First-principles data

[LDA] MgNbZn2 (P4/mmm), (110) surface, 4.1 Å film (remark: doubtful): density of states within about 0.2 eV of the Fermi level = 0.675 states/eV per atom
[HSE06] Cu₃Ni (Pmmn, orthorhombic), (001) facet, 17.2 Å thick layer: density of states within about 0.2 eV of the Fermi level = 0.283 states/eV per atom
[optB88-vdW] La3Ga2Ge4, (001) film, about 8 Å thick (on the ordered crystal's own axes), with Sn for the outermost Ga: density of states within about 0.2 eV of the Fermi level = 0.383 states/eV per atom
[rMS-RPBEl] TiNbCAs (P-6m2), (11-20) surface, 8.1 Å film: density of states within about 0.2 eV of the Fermi level = 0.460 states/eV per atom
[HSE06] TiRhPtZn (I-4m2), (100) surface, 10.0 Å film: density of states within about 0.2 eV of the Fermi level = 0.557 states/eV per atom
[vdW-DF2] NiPd₅ (R32, rhombohedral), (101̄0) facet, 8.1 Å thick layer: density of states within about 0.2 eV of the Fermi level = 1.583 states/eV per atom, spin polarisation near the Fermi level = -58.01 %, largest spin moment on one atom = 1.065 μB
[r2SCAN] LaIrAl, (010) film, about 8 Å thick (on the ordered crystal's own axes), with In for the outermost Al: density of states within about 0.2 eV of the Fermi level = 0.727 states/eV per atom
[r2SCAN] IrTiSr (P4/nmm, tetragonal), (100) facet, 8.6 Å thick layer: density of states within about 0.2 eV of the Fermi level = 0.988 states/eV per atom
[r2SCAN] Al₃NiCa₃Si₂ (P6̄2m, hexagonal), (101̄0) facet, 5.9 Å thick layer: density of states within about 0.2 eV of the Fermi level = 1.024 states/eV per atom
[rev-vdW-DF2] Mg6RhAg (I4/mmm), (100) surface, 4.6 Å film: density of states within about 0.2 eV of the Fermi level = 0.678 states/eV per atom
[PBEsol] CoMn₃Si (P2₁3, cubic), (001) facet, 9.0 Å thick layer (remark: doubtful: the cells may be in different spin or electronic states, so their differences needn't come from the stated change): density of states within about 0.2 eV of the Fermi level = 1.064 states/eV per atom, spin polarisation near the Fermi level = -1.98 %
[r2SCAN] IrBa (P6₃/mmc, hexagonal), (112̄0) facet, 5.3 Å thick layer (remark: doubtful): density of states within about 0.2 eV of the Fermi level = 0.561 states/eV per atom
[HSE06] V₃C₂ (Cmcm, orthorhombic), (010) facet, 9.3 Å thick layer: density of states within about 0.2 eV of the Fermi level = 0.436 states/eV per atom
[r2SCAN] AlZn₂MgCa (I4̄m2, tetragonal), (100) facet, 8.4 Å thick layer: density of states within about 0.2 eV of the Fermi level = 0.555 states/eV per atom
[BLYP] Al₄PtGe (P4/mmm, tetragonal): density of states within about 0.2 eV of the Fermi level = 0.241 states/eV per atom
[WC] InMg₅ (R32, rhombohedral), (101̄0) facet, 6.3 Å thick layer (remark: doubtful): density of states within about 0.2 eV of the Fermi level = 0.494 states/eV per atom
[LDA] Al₂SrH₂ (P3̄m1, trigonal), (112̄0) facet, 13.5 Å thick layer: density of states within about 0.2 eV of the Fermi level = 0.298 states/eV per atom
[PBEsol] AgW₆, (110)-oriented film, ~8 Å thick ({521} of the parent cubic lattice): density of states within about 0.2 eV of the Fermi level = 0.853 states/eV per atom
[OFR2] Ta₅Se₂ (I4/mmm, tetragonal), two-dimensional (2D) nanosheet, 2-layer stack: density of states within about 0.2 eV of the Fermi level = 0.653 states/eV per atom
[LDA] PdAl4Si (I41/amd), (110) surface, 6.3 Å film: density of states within about 0.2 eV of the Fermi level = 0.368 states/eV per atom
[r2SCAN+D3(BJ)] Zn₄TaZr₅ (P4/mmm, tetragonal), (110) facet, 7.1 Å thick layer: density of states within about 0.2 eV of the Fermi level = 1.072 states/eV per atom
[PBEsol+D3(BJ)] BaSnBi2, (001) film, about 9 Å thick (on the ordered crystal's own axes), with P for the outermost Bi (remark: doubtful: the cells may differ in a second way, such as a distortion that only some of them made, so their differences needn't come from the stated change): density of states within about 0.2 eV of the Fermi level = 0.613 states/eV per atom
[SG4] Sc4ZrAg (P4/mmm): density of states within about 0.2 eV of the Fermi level = 1.544 states/eV per atom
[v2-sregTM] Pd2Au3Sn2 (C2/m), (010) surface, 3.5 Å film (remark: doubtful): density of states within about 0.2 eV of the Fermi level = 0.434 states/eV per atom
[LDA] SnSi₃CGe₃ (R3m, rhombohedral): density of states within about 0.2 eV of the Fermi level = 0.026 states/eV per atom
[rMS-RPBEl] TiZr₂Te₆ (C2/m, monoclinic), two-dimensional (2D) nanosheet, 1 layer thick: density of states within about 0.2 eV of the Fermi level = 0.320 states/eV per atom
[HSE06] Pd3CuIn2 (P4/mmm), (110) surface, 6.9 Å film (remark: doubtful): density of states within about 0.2 eV of the Fermi level = 0.207 states/eV per atom
[r2SCAN+rVV10] AgPdY₂ (P4/mmm, tetragonal), (110) facet, 19.8 Å thick layer (remark: doubtful): density of states within about 0.2 eV of the Fermi level = 0.667 states/eV per atom
[PBEsol] NiPtF₂ (R3̄m, rhombohedral), (112̄0) facet, 8.4 Å thick layer: density of states within about 0.2 eV of the Fermi level = 0.690 states/eV per atom, spin polarisation near the Fermi level = -48.30 %, largest spin moment on one atom = 1.654 μB
[LDA] RuGdSi (P4/nmm, tetragonal), (100) facet, 10.4 Å thick layer: density of states within about 0.2 eV of the Fermi level = 0.946 states/eV per atom, spin polarisation near the Fermi level = -11.09 %, largest spin moment on one atom = 6.957 μB
[r2SCAN+SOC] Ta3Al (Cmcm): density of states within about 0.2 eV of the Fermi level = 0.468 states/eV per atom
[r2SCAN] TaZrC₂ (P4/nmm, tetragonal), (100) facet, 9.6 Å thick layer (remark: doubtful): density of states within about 0.2 eV of the Fermi level = 0.383 states/eV per atom